DFT results

Within r²SCAN+rVV10, ScSb3Se6 in R-3m is found to have a configurational energy relative to the ordered R3m structure containing 17% unlike pairs of 3.395 meV atom⁻¹.